Na2ThP2 in P-3m1, trigonal, under uniaxial strain of +3% in the [0001] direction / r2SCAN+SOC / ΔE vs. the undeformed cell 3.475 meV per atom / uniaxial tensile stress (negative in compression) 1.447 GPa
La2Ir2Ni in Immm, orthorhombic / r2SCAN+rVV10 / volume 20.7 Å3/atom
WPt5Al4 in P4/mmm, tetragonal / r2SCAN meta-GGA / volume 14.5 Å3/atom
HfSeH2 in R3m, rhombohedral, (0001)-plane biaxial strain: -1.5% / r2SCAN meta-GGA / lowest optical-branch frequency at the BZ center (negative for an imaginary mode) 174.1 cm^-1
Mg2HfZr3In6 in I4mm, tetragonal, under 1.5 GPa / HSE06 hybrid DFT / calculated band gap Eg 0.00 eV
Ga2AlP2Sb in I-4m2, tetragonal, under 1.5 GPa / HSEsol / calculated Eg^dir 1.253 eV
Pt4Sb in I4/m, tetragonal / HSE06 hybrid DFT (remark: doubtful: the cell is unstable against strain in DFT) / elastic tensor component C11 263.1 GPa / elastic tensor component C12 255.0 GPa / elastic tensor component C13 164.8 GPa / elastic tensor component C33 237.8 GPa / elastic tensor component C44 4.85 GPa
Rb2Cu2OSe in Amm2, orthorhombic / r2SCAN+D3(BJ) / heat of formation -0.84 eV/atom
YScAg2S4 in Cmm2, orthorhombic / DFT (PBEsol) / calculated band gap Eg 0.99 eV
MnZn3O4 in P-43m, cubic / DFT (PBEsol) / heat of formation -1.39 eV/atom
PoO2 in Fm-3m, cubic, (001)-plane biaxial strain: +3% / PET-MAD-S 1.6+D3(BJ) (machine-learned potential) / lowest optical-branch frequency at the BZ center (negative for an imaginary mode) -122.7 cm^-1
Gd3Na2InS6 in C2/m / DFT (PBEsol) / average distance from the In site to its 6 nearest neighbors 3.022 Å
VSbO5 in P4/nmm / evGW0@r2SCAN / calculated Eg^dir 4.617 eV
InAlSe2 in C2/c, monoclinic / r2SCAN meta-GGA / volume 27.4 Å3/atom
HfZrMoAu in P4mm, tetragonal / HSE06 hybrid DFT / calculated band gap Eg 0.00 eV
Mn2SnSe4 in Cmmm, orthorhombic, lattice fixed to that of Mn2SnS4 / PBEsol+DMFT / calculated band gap Eg 0.00 eV